* Li₂O₃(O₂) (Cm, #8): DFT (r2SCAN) volume 9.8 Å³ per atom
* Ti₄H₅ (I4₁/amd, #141): DFT (r2SCAN) volume 9.0 Å³ per atom
* Ba2CeBiO6 (C2/m): r2SCAN+U volume 16.9 Å³ per atom
* Cs₂CoO₃ (Cc, #9): r2SCAN+U volume 24.5 Å³ per atom